Task: estimate the r2SCAN molecular dynamics result for the O PKA in Si2N2O (disilicon dinitride oxide) (Si2N2O-type structure (a > b > c), 2 Si neighbours, 200 atoms, 0 K, knock-on launched ≈3° from one of its bond directions, towards that neighbour, 3° off the nearest bonded-neighbour direction, 84° to the c axis, 0.1 Å impact parameter with the Si atom 1.6 Å ahead, single 51.4 eV recoil) (remark: the pseudopotentials are a few % off in the closest collision).
Answer: minimum O–Si distance reached in the cell 0.95 angstrom and d_min(Si–Si) reached in the cell 1.81 angstrom